DFT results

According to DFT (r2SCAN), an ordered alloy with Se substituting for 1 of 16 Ru atoms in Ru (ruthenium metal) [P6_3/mmc, no. 194] (neutral Ru15Se cell of symmetry Pm) (remark: good to about 1 Å³) has a volume difference from the pure host crystal per selenium atom of 3.0 Å3.